Calculated properties

FeCo3Si2 (C2/m), 2.5 GPa
functional: HSE06 hybrid DFT
remark: doubtful
cell volume per atom: 10.8 Å^3/atom

SrCuMnGe2 (I-4m2), uniaxial strain ε = +1% along [001]
functional: HSEsol
density of states N(E) averaged over approximately EF ± 0.2 eV: 0.212 states/eV per atom
DOS spin polarization near EF: 31.29 %
highest spin magnetic moment among all atomic sites: 4.184 Bohr magnetons

Ru4CoPtAl6 (P4/mmm), (001) biaxial strain, ε = +1%
functional: SCAN
density of states N(E) averaged over approximately EF ± 0.4 eV: 0.570 states/eV per atom

InAlS3 (P6_3/mmc), (10-10) biaxial strain, ε = +2%
functional: DFT (PBEsol)
energy relative to the unstrained structure: 5.743 meV atom⁻¹
⟨σ∥⟩ (tension positive): 2.269 GPa

half-Heusler YNiBi (F-43m)
functional: DFT (PBEsol)
lowest zone-centre optic mode frequency (negative when imaginary): 152.5 cm⁻¹

GaAlNBi (Pmn21)
functional: HLE17
density of states N(E) averaged over approximately EF ± 0.2 eV: 0.292 states/eV per atom

GaTaO4 (Immm)
functional: SevenNet-0 (machine-learned potential)
formation energy per atom: -2.41 eV/atom

COSe (R3m)
functional: AFQMC
atomization energy per atom: 4.622 eV/atom